DFT results

At the DFT (r2SCAN) level, an O atom (bonded to 1 Ga and 2 Zn; 3.13 Å from the defect) at an O vacancy (charge 0; the missing O was bonded to 2 Ga and 1 Zn; nearest metals Ga at 1.5 Å, Ga at 1.6 Å, Zn at 1.6 Å, Zn at 3.7 Å and Ga at 3.8 Å) in amorphous Ga-Zn-O with Ga:Zn = 2:1 (remark: such values missed their lab check; a learned potential made the glass; the sign means little, as η is near 1) shows a nuclear quadrupole coupling constant C_Q of ¹⁷O of -5.16 MHz and an EFG asymmetry parameter η of 0.94.